Computed values

Mo2O3 in R-3c, #167, -1% strain applied along the [11-20] axis
functional: r2SCAN meta-GGA
density of states within about 0.2 eV of the Fermi energy: 0.134 states/eV per atom
energy relative to the unstrained structure: 1.129 meV/atom
uniaxial tensile stress (negative in compression): -3.272 GPa

Y2FeC in Immm, #71, (001) in-plane biaxial strain of -1%
functional: SOGGA
density of states within about 0.2 eV of the Fermi energy: 0.783 states/eV per atom
Fermi-surface average of vF: 3.048 10⁵ m/s
spin polarisation in the vicinity of the Fermi level: 6.66 %
maximum local spin moment: 0.804 μB
energy relative to the unstrained structure: 2.824 meV/atom
⟨σ∥⟩ (tension positive): -2.280 GPa

Li2IrBr2Cl4 in P-1, #2
functional: DFT-LDA
density of states within about 0.2 eV of the Fermi energy: 0.742 states/eV per atom

CoAu2Ni2 in I4mm, #107
functional: DFT (PBEsol)
density of states within about 0.2 eV of the Fermi energy: 1.028 states/eV per atom
spin polarisation in the vicinity of the Fermi level: -56.04 %
maximum local spin moment: 1.800 μB

Zr2NbB4 in Immm, #71, lattice fixed to that of Ti2NbB4
functional: r2SCAN meta-GGA
density of states within about 0.2 eV of the Fermi energy: 0.322 states/eV per atom

Zr3PdNiCuAl3 in P-6, #174, under biaxial strain of +1.5% in the (11-20) plane, other dimensions fixed
functional: r2SCAN meta-GGA
density of states within about 0.2 eV of the Fermi energy: 0.560 states/eV per atom
energy relative to the unstrained structure: 7.221 meV/atom
⟨σ∥⟩ (tension positive): 4.408 GPa

Pb2TeSe6 in P-31m, #162
functional: r2SCAN+D3(BJ)
density of states within about 0.2 eV of the Fermi energy: 0.539 states/eV per atom

Li5RhO4 in C2/m, #12
functional: TPSS
density of states within about 0.2 eV of the Fermi energy: 0.329 states/eV per atom
spin polarisation in the vicinity of the Fermi level: -99.98 %
maximum local spin moment: 1.350 μB

Nb3ZrBi2P2 in P3m1, #156
functional: HSE06 hybrid DFT
density of states within about 0.2 eV of the Fermi energy: 0.438 states/eV per atom

PdNiSn2 in P21/m, #11, at 6 gigapascals
functional: DFT-LDA
density of states within about 0.2 eV of the Fermi energy: 0.304 states/eV per atom

CaPdPO6 in P312, -2.4% biaxial strain in the (0001) plane
functional: HISS
remark: doubtful: the average over energy may be far from the value at the Fermi level itself, and can even change the other way
density of states within about 0.2 eV of the Fermi energy: 0.468 states/eV per atom

Ni3Cu2Zn3 in Immm
functional: r2SCAN meta-GGA
density of states within about 0.2 eV of the Fermi energy: 0.345 states/eV per atom

Zr5Si4 in R-3m, #166, (0001) in-plane biaxial strain of +2.25%
functional: DFT (PBEsol)
density of states within about 0.2 eV of the Fermi energy: 0.388 states/eV per atom
⟨σ∥⟩ (tension positive): 1.537 GPa

TiNb2S2Se4 in P3m1
functional: r2SCAN+D3(BJ)
density of states within about 0.2 eV of the Fermi energy: 0.739 states/eV per atom

MoN in P63/mmc, #194, applied [0001]–[11-20] shear of +4.5%
functional: HSE12
density of states within about 0.2 eV of the Fermi energy: 0.252 states/eV per atom
energy relative to the unstrained structure: 17.41 meV/atom
shear stress: 12.51 GPa

NbS in P63/mmc, #194, initial structure: wurtzite
functional: DFT (PBEsol)
remark: doubtful
density of states within about 0.2 eV of the Fermi energy: 1.071 states/eV per atom